DFT results

compound; symmetry; functional; result
rhombohedral Hf2N; R-3m, no. 166; r²SCAN; "absorption of a small sphere in water (400 to 700 nm) 18 μm²/μm³; absorption of a small sphere in water (700 to 1350 nm) 6.5 μm²/μm³"
hexagonal Nb2MnFe3; P63/mmc, no. 194; r²SCAN; "width of hyperbolic range 0.00 eV; mean interband ε2 from 800 to 2500 nm 66"
tetragonal Sc2TiGaN; P4/mmm, no. 123; r²SCAN; bulk modulus 128 GPa
ScNi5; F-43m; r²SCAN; bulk modulus 175 GPa
GdCu3Fe4O12; Im-3; HSE06; "sizes of the largest moments within atomic spheres (Gd) 6.95 μB; sizes of the largest moments within atomic spheres (Fe) 3.98 μB"
SrAg2Au; Cmcm; r²SCAN; formation energy -0.40 eV per atom
monoclinic BaAu2In5; C2/m, no. 12; r²SCAN; "mean Bader basin volume (Ba) 28.6 Å³; mean Bader basin volume (Au) 27.7 Å³; mean Bader basin volume (In) 24.3 Å³"
Ta4Fe3; P6/mmm; r²SCAN; "resistivity times mean free path along worst axis 15.3 ×10⁻¹⁶ Ω m²; spin polarisation of current 24 %"